Simulation summary

| crystal | space group | case | method | remark | result |
|---|---|---|---|---|---|
| NbCr4Al3 | P4/mmm | - | r²SCAN | - | K0 133 GPa |
| Hf3Zr3Ru4Ir2 | P4/mmm | - | rev-vdW-DF2 | - | DOS within ~0.4 eV of EF 0.607 states/eV per atom |
| YLuBi | P4/nmm, #129 | - | r²SCAN | - | calculated VBM–CBM gap 0.0 eV |
| MgCePd2P2 | P-3m1 | - | r²SCAN | - | V/N 17 Å3/atom |
| WSi4C5 | R3m | - | GFN1-xTB (tight binding) | - | frequency of the lowest Γ-point optical mode (negative values denote imaginary frequencies) 72.92 cm⁻¹ |
| LaFBr2 | R3m | on the lattice of LaFI2 | rev-vdW-DF2 | - | harmonic mean of the directional hole effective masses 2.046 m0 |
| Cs2La2TeSe3 | P3m1 | +3% biaxial strain in the (11-20) plane | r²SCAN | - | V/N 40 Å3/atom |
| Pd4In3Sn3 | P3m1, #156 | - | PET-OMat-S (machine-learned potential) | - | ΔHf -0.4 eV per atom |
| GaAl4SbAs4 | Imm2 | - | PBEsol | - | ΔHf -0.3 eV per atom |
| TaRuCoAl | Pmmm | - | r²SCAN | - | ΔHf -0.5 eV per atom |
| WRuCu | I4mm, #107 | - | PET-OMat-S (machine-learned potential) | - | V/N 14 Å3/atom |
| Zr3Ir2RhGa3 | P-62m, #189 | - | r²SCAN | - | calculated density 10.49 g/cm^3; avg. NN distance rNN 2.665 Å; lattice parameter along the a axis 7.210 Å; unit cell dimension c 3.412 Å; avg. NN distance at the Ga site (4 neighbors) 2.623 Å |
| TcF6 | R-3, #148 | pressurized to 2 GPa | LDA | - | V/N 11 Å3/atom |
| Co4PtCu | P-6, #174 | - | HSEsol | - | magnetic moment per atom 1.4 Bohr magnetons per atom |
| TiRhCoPb | F-43m, #216 | - | PBEsol | not the ground state | K0 171 GPa |
| Ca2SiTe4 | P2/m, #10 | - | MACE-MPA-0 (machine-learned potential) | doubtful: it relaxed to a cell whose proportions differ from the given one's by over 8% | V/N 31 Å3/atom |
| TaVSi3C5 | Cm, #8 | - | SevenNet-l3i5 (machine-learned potential) | - | ΔHf 0.0 eV per atom |
| A15 Zr3Au | Pm-3n | -2% biaxial strain in the (110) plane | r²SCAN | - | calculated density 9.544 g/cm^3; avg. NN distance rNN 2.806 Å; shortest Au nearest-neighbour distance 3.016 Å; maximum first-shell bond length around gold 3.143 Å; out-of-plane strain ε⊥ for the (110) orientation 1.932 % |
| AlCoSe3 | Cmc21, #36 | - | mBEEF | doubtful: it includes the strain energy of another functional's geometry | ΔHf -0.5 eV per atom |
| Nb2N | I41/amd, #141 | - | HSE06 | - | DOS within ~0.2 eV of EF 0.360 states/eV per atom |
| MgRh4CoGa2 | P4/mmm, #123 | shear strain of +3.6% between the [001] and [110] directions | r²SCAN | - | DOS within ~0.2 eV of EF 0.271 states/eV per atom; spin polarisation near the Fermi level -21.25 %; maximum local spin moment 2.294 μ_B; shearing stress 3.981 GPa |
| Fe3Ni5 | R-3m | at 2.5 GPa | MS-B86bl | - | DOS within ~0.2 eV of EF 0.791 states/eV per atom; spin polarisation near the Fermi level -60.96 %; maximum local spin moment 2.623 μ_B |
| BeCu2GeS4 | I-4, #82 | (001)-plane biaxial strain: -0.5% | r²SCAN | - | strong-absorption onset (α = 10 μm⁻¹) 2.010 eV; reflectivity R(λ = 589 nm) 33.70 %; real part of the complex refractive index at 589 nm 3.575; Im(ñ) at 589 nm 0.799; real part of the complex refractive index at 193 nm 2.305; Im(ñ) at 193 nm 1.288 |
| FeIr6Al | P4/mmm, #123 | moments aligned ↑↑↓ | r²SCAN | - | DOS within ~0.4 eV of EF 0.844 states/eV per atom; spin polarisation near the Fermi level 1.76 %; maximum local spin moment 3.060 μ_B |